First-principles data

SevenNet-0+D3(BJ) (machine-learned potential) gives orthorhombic lanthanum lutetium tantalum oxide LaLu₂TaO₇ [Cmcm, #63] (+0.75% (001) biaxial strain) a volume of 13 Å³/atom.